Computed values

a 3-atom Cu cluster on Si(111), with one CH3 on each top Si atom, lowest form found, unreacted with the surface
functional: rev-vdW-DF2
remark: the same calculation in r2SCAN+rVV10 missed its lab check; may include a change of the surface itself; an atom lies within the surface; the lowest form lies wholly beneath the top layer; a much lower form may have been missed; rests on an intact structure that is metastable against reacting with the surface; the flat form may be barely stable, or a saddle; the flat form isn't level
formation energy per metal atom (reference: bulk metal): 1.76 eV
binding energy per atom relative to free atoms (positive = bound): 1.84 eV

a 6-atom Ru cluster on monolayer MoTe2, lowest form found, unreacted with the surface
functional: r2SCAN+rVV10
remark: this method missed its lab check; rests on an intact structure that is metastable against reacting with the surface; its magnetic state differs between methods
formation energy per metal atom (reference: bulk metal): 2.63 eV
binding energy per atom relative to free atoms (positive = bound): 4.04 eV
fragmentation energy, N → 4 + 2 atoms, both fragments adsorbed: 3.24 eV
fragmentation energy, N → 3 + 3 atoms, both fragments adsorbed: 3.87 eV